Simulation summary

triclinic GdHf6TaO16 [P1, triclinic] was studied in r2SCAN (remark: the magnetic order is undecided), where its maximum local moment m_max equals 6.83 Bohr magnetons, its saturation magnetization equals 0.29 T and its E(lowest non-FM order) − E(FM) equals 0.0 meV per magnetic atom.
Within r2SCAN+rVV10, a wurtzite InAs(10-10) slab [P6_3mc, hexagonal] is found to have a surface formation energy of 0.6 J m-2. Experiment gives InAs (F-43m) a surface energy of 0.43 J/m² (single crystal, (110) face, indentation).
EuMg2Au4 [I4/mmm] was studied in r2SCAN, where its ΔHf equals -0.7 eV atom⁻¹.
The (010) surface of LuF3 [Pnma] was studied in r2SCAN, where its ionisation energy equals 9.4 eV.
Within r2SCAN+rVV10, La2Sn [I4/mmm] is found to have a magnetic moment of 0.0 μB/atom.
Within r2SCAN, tetragonal FeCu2Al2 [I4/mmm, tetragonal] (spin-paired calculation) is found to have a volumetric mass density of 6.59 g cm⁻³, a cohesive energy of 4.14 eV atom⁻¹ and an electronic DOS g(EF) of 0.277 per eV per atom.
monoclinic Li2Zr7N10 [C2/m, monoclinic] was studied in r2SCAN, where its volumetric mass density equals 5.51 g cm⁻³ and its cohesive energy equals 6.42 eV atom⁻¹.
Within r2SCAN, hexagonal Cs2PdS [P6_3/mmc, hexagonal] is found to have a magnetic moment of 0.0 μB/atom.
Within r2SCAN+rVV10, orthorhombic AlNbMoO6 [Cmmm, orthorhombic] is found to have a ΔHf of -2.7 eV atom⁻¹.
Within HSE06 (with r2SCAN's spin-orbit coupling added), trigonal K3NaCu4Se4 [P-3m1, trigonal] (gap: HSE06, wavelength: 589, thickness: 500) is found to have a calculated electronic band gap Eg with SOC included of 1.33 eV and a calculated lowest direct gap minus fundamental gap (SOC included) of 0.00 eV.
Within HSE06, cubic BaO [F-43m, cubic] is found to have a calculated minimum direct band gap of 4.94 eV. As measured, BaO (NaCl type, Fm-3m) has a smallest direct gap of 3.98 eV (single crystal, 2 K, direct gap at X point).
Within PBEsol, orthorhombic YNi2Cu3 [Imm2, orthorhombic] is found to have a cell volume per atom of 13 Å³ per atom.
Ra4HfZr2TaO12 [P4/mmm] was studied in r2SCAN, where its shear modulus G equals 98 GPa and its tensile modulus equals 246 GPa.
monoclinic Cs3InO3 [P2_1/c, monoclinic] was studied in HSE06, where its calculated electronic band gap equals 3.6 eV.
Within r2SCAN, orthorhombic Li10Mg3Zn7N10 [C222, orthorhombic] is found to have a cell volume per atom of 10 Å³ per atom.
Within RPBE, the (10-10) surface of Y3Ru4Al12 [P63/mmc] is found to have a ΔE_ads of undissociated N2 at the RPBE level of -0.70 eV.
triclinic (NH4)8(ClO4)(IO4)7 [P1, triclinic] was studied in HSE06+D3, where its cell volume per atom equals 11 Å³ per atom.
Within r2SCAN, tetragonal NaAu4In2 [I4/mmm, tetragonal] is found to have a cell volume per atom of 20 Å³ per atom.
Within PBEsol, monoclinic Cs2Rb2Ge4Ta2O15 [C2, monoclinic] is found to have a shear modulus G of 24 GPa and a tensile modulus of 61 GPa.
Within r2SCAN+rVV10, the (02-21) surface of rhombohedral Bi [R-3m] is found to have a vacuum work function of 4.2 eV. When Bi (R-3m) is measured, the work function is 4.31 eV (298 K, photoelectric).
Within r2SCAN, rhombohedral Sr6Ag3Te8 [R-3m, rhombohedral] is found to have a magnetic moment of 0.0 μB/atom.
Within r2SCAN, an orthorhombic ScIr3Ga2(010) slab [Cmmm, orthorhombic] is found to have a vacuum work function of 5.0 eV.
a tetragonal Pt2Ge(001) slab [I4/mmm, tetragonal] was studied in r2SCAN, where its adsorption energy of intact O2 (r²SCAN) equals -0.18 eV.
tetragonal Ag2CdGeTe4 [I-4, tetragonal] was studied in HSE06 with spin-orbit coupling, where its difference between the direct and fundamental band gaps (HSE06+SOC) equals 0.00 eV and its decrease in the HSE06 bandgap on including SOC equals 0.25 eV.